DFT results

- c-elemental silicon, Ge-vacancy complex, charge -1, spin 3/2, about C3v symmetry, nucleus: Si with 3 Si at 2.35 to 2.37 Å and 1 Ge at 2.44 Å, 4.37 Å from the atom with the most spin, mean of 3 alike: DD-PBE0 on HSE06 geometries (remark: the ground state is unsure) Voronoi spin population of the atom 0.068 electrons